Sr2Si5N8 (#31) by HSE06 => computed smallest direct band-gap energy Eg,dir 4.50 eV, bandgap calculated with spin–orbit coupling (SOC) 4.46 eV [experiment: optical gap = 4.4 eV (approximate, reflection spectrum)]
Sr2Sc2(B2O5)(BO3)2 (P-1) by HSE06 => computed band-gap energy 6.47 eV
monoclinic aluminum niobate (#12) by r²SCAN => r2SCAN electronic dielectric constant 3.90
NbNiAs2 (Pnma), (001) surface, no spin by r²SCAN => surface energy σ 1.18 J/m2
calcium metagermanate wollastonite (#2), wavelength: 193, thickness: 2000, diameter: 50, bias: 3, gap: HSE06, bands: semilocal, electron mobility: 32 by AMSET (on r2SCAN's bands) (remark: with an input set by hand) => μp in the photodiode 1.3 cm2/V·s
La4Cu3Bi8 (P-4m2) by r²SCAN => width of the energy window where the principal components of Re ε differ in sign 0.00 eV, metric chroma (C*) 4, L* 73.6, colour coordinate a* 1, color coordinate b* -4, minimum plasma energy over polarizations 1.26 eV
Fe3Ni13 (P4/mmm), double counting: fixed, bands: r2scan, kelvin: 600, wavelength: 5000 by r2SCAN+DMFT at 600 K with a fixed double counting, paramagnetic, from the conductivity under 0.5 eV => DMFT plasma frequency from the optical conductivity below 0.5 eV 5.46 eV
BaSn2P2(100) surface (#105) by r²SCAN => surface energy σ 0.49 J/m2